Computed values

ordered Li2HgSi0.5Ge0.5O4 in Pm, monoclinic
functional: GGA-PBE
remark: doubtful: it includes the strain energy of another functional's geometry
formation energy: -1.75 eV/atom

ordered PbSn0.5Ge0.5S3 in Amm2, orthorhombic
functional: MACE-MPA-0 (machine-learned potential)
remark: doubtful: it relaxed to a cell whose proportions differ from the given one's by over 8%
formation energy: -0.37 eV/atom

MoTiN2 in P-6, hexagonal, (0001) biaxial strain, ε = -0.8%
functional: r²SCAN
cell volume per atom: 10.4 Å3/atom

NiCoFe2 in P4/mmm, tetragonal
functional: GGA-PBEsol
remark: doubtful
c-axis length: 5.312 angstrom

Al2LuYO6 in P-3m1, trigonal
functional: MACE-MPA-0+D3(BJ) (machine-learned potential)
remark: without LO-TO splitting
maximum zone-center phonon frequency (no LO-TO splitting): 839 cm-1

TiSi3C4 in P-4m2, tetragonal
functional: GFN1-xTB (tight binding)
remark: without LO-TO splitting
maximum zone-center phonon frequency (no LO-TO splitting): 767 cm-1

LaYSc2O6 in P4/mmm
functional: TPSS
calculated E_g: 2.66 eV

LuYLa2O6 in P3m1, trigonal
functional: GGA-PBEsol
B_0: 135 GPa

SnPbCd in Fmmm, orthorhombic
functional: GGA-PBE
DOS within ~0.2 eV of E_F: 0.444 states/eV per atom

Al6NiCoRu in P3m1, trigonal
functional: SevenNet-l3i5 (machine-learned potential)
lowest Γ-point phonon frequency excluding acoustic modes (imaginary reported as negative): 52.37 cm-1

bismuth ferrite in R3c, rhombohedral
functional: LAK
remark: not the ground state
net magnetization: 1.00 Bohr magnetons per atom
measured: BiFeO3 (perovskite): saturation moment per atom = 0.01 μB (in a saturating field, 5 K, weak ferromagnetism of canted antiferromagnet, epitaxial film, SQUID magnetometry)

ordered Sn0.25Si0.75C in P-43m, cubic, (111) biaxial strain, ε = -0.5%
functional: PBE0@PBE
calculated E_g: 3.14 eV

WTiCN in R3m, rhombohedral
functional: SevenNet-l3i5 (machine-learned potential)
Voigt–Reuss–Hill shear modulus: 87.58 GPa
E_VRH: 241.3 GPa
elastic constant C11: 447.9 GPa
elastic constant C12: 280.5 GPa
elastic constant C13: 260.4 GPa
elastic constant C33: 464.0 GPa

ordered Sc0.875Al0.125N in C2/m, monoclinic
functional: GGA-PBE
cell volume per atom: 11.1 Å3/atom

ZrHf2S6, sheet
functional: vdW-DF-cx
remark: doubtful
electron effective mass: 0.43 m_0

H4CoO2BrCl in Cm, spins alternating (110) planes
functional: HSE
calculated minimum vertical band gap: 4.213 eV
maximum local spin moment: 2.706 μ_B

CuK5Sb2 in R-3m, rhombohedral, (0001) biaxial strain, ε = +2.4%
functional: DFT-LDA
remark: doubtful
hole effective mass m_h* harmonically averaged over directions: 0.987 m_0

Hf5SiN8 in I-4, tetragonal
functional: PET-OMat-S (machine-learned potential)
lowest Γ-point phonon frequency excluding acoustic modes (imaginary reported as negative): 14.71 cm-1

Sc2CdS4 in Ama2, orthorhombic
functional: HSE
calculated E_g: 2.85 eV
measured: Sc2CdS4 (spinel, Fd-3m): optical gap = 2.3 eV (optical absorption)

TiBaO2S in P4/mmm, tetragonal
functional: MACE-MPA-0 (machine-learned potential)
B_0: 112 GPa

ordered Hg0.8Zn0.2Se in R3m, rhombohedral, -2% uniaxial strain parallel to [0001]
functional: GGA-PBE
strain energy E_s: 2.178 meV per atom
applied uniaxial stress (σ > 0 for tension): -1.162 GPa

2H-copper aluminum oxide, -4.5% uniaxial strain parallel to [0001]
functional: GGA-PBEsol
lowest Γ-point phonon frequency excluding acoustic modes (imaginary reported as negative): 37.93 cm-1

AlBi2ScO6 in R3, rhombohedral
functional: SevenNet-l3i5 (machine-learned potential)
elastic constant C44: 49.15 GPa
VRH Poisson's ratio: 0.281
v_L (polycrystal): 4.857 km/s
transverse sound velocity v_t of the polycrystalline aggregate: 2.680 km/s
Debye temperature Θ_D from the average sound velocity: 381.5 K

TaSi6C7 in R3m
functional: PET-OMat-S (machine-learned potential)
Voigt–Reuss–Hill shear modulus: 130.2 GPa
E_VRH: 322.0 GPa
elastic constant C11: 426.8 GPa
elastic constant C12: 94.44 GPa
elastic constant C13: 77.63 GPa
elastic constant C33: 478.2 GPa

Pt2FeCuF12 in P-1, triclinic
functional: GGA-PBE
formation energy: -1.55 eV/atom

Al6Se7 in P21/m, monoclinic
functional: GGA-PBEsol
cell volume per atom: 20.6 Å3/atom

ordered Cd0.5Hg0.5S0.5Te0.5 in R3m, rhombohedral
functional: GGA-PBE
lowest Γ-point phonon frequency excluding acoustic modes (imaginary reported as negative): 22.61 cm-1

TiWGe2Si2 in C2
functional: DFT-LDA
DOS within ~0.2 eV of E_F: 0.418 states/eV per atom

ordered TiVSi1.5Ge0.5 in Pmm2, orthorhombic
functional: PET-MAD-S 1.6 (machine-learned potential)
lowest Γ-point phonon frequency excluding acoustic modes (imaginary reported as negative): 106.8 cm-1

V3HfC4 in C2/m, monoclinic, lattice parameters set to HfTi3C4 values
functional: GGA-PBE
DOS within ~0.2 eV of E_F: 0.577 states/eV per atom

IrTi3Si4 in Pm, monoclinic
functional: r²SCAN
DOS within ~0.2 eV of E_F: 0.486 states/eV per atom

ordered In0.5Ga0.125Al0.375N in Cm, monoclinic, (001) biaxial strain, ε = +1%
functional: GGA-PBE
cell volume per atom: 13.5 Å3/atom